compound  system  functional  remark  bond dissociation energy at 0 K [eV]
gas-phase dissociation Hf(NMe2)(OEt) → Hf(NMe2) + OEt  -  r2SCAN-D4//ωB97X-D3(BJ)  not checked against measurements; a structure keeps a stray imaginary mode  4.85
gas-phase dissociation GaH2(NEt2) → GaH2 + NEt2  -  ωB97M-V//ωB97X-D3(BJ)  not checked against measurements  3.35
gas-phase dissociation Ir(hfac)(cod) → Ir(hfac) + cod  cod: 1,5-cyclooctadiene, hfac: hexafluoroacetylacetonato  PBE0-D3(BJ)//ωB97X-D3(BJ)  not checked against measurements  5.24
gas-phase dissociation MoO2(NMe2)2 → MoO2(NMe2) + NMe2  -  r2SCAN-D4//ωB97X-D3(BJ)  not checked against measurements  3.27